DFT results

SiO$_2$/Si(001) (model 2), Si atom (bonded to 2 O at 1.64 to 1.65 Å and 2 Si at 2.39 to 2.41 Å; 1.6 Å from the defect's centre; 1.4 Å into the Si from the interface) at a regular Si-Si bond with added H (charge -1; 1.6 Å into the Si from the interface) in a stack
functional: r2SCAN ΔSCF on HSE06 geometries
remark: atoms' shifts narrowly missed their lab check; one small model of the interface; the frozen core made Si's shifts 12% too large in test molecules
Si 2p binding energy shift with respect to the same atom without the defect: -1.03 eV